Computed values

Crystal, Symmetry, Case, Theory, Formation energy of the ionized donor at the CBM [eV]
monoclinic ThTl2Te3, C2/m, I_Te defect, "derived from HSE06, and from the study of a defect (r²SCAN, against HSE06's band edges, with one trapped carrier's self-interaction removed)", 1.23